Co5 Nb1 Ti4 (P4/mmm) by PET-OMat-S (machine-learned potential) → V/N 13.4 Å3/atom
Ag4Zn3 (I4/mmm) by vdW-DF2 (remark: doubtful) → DOS within ~0.4 eV of EF 0.295 states/eV per atom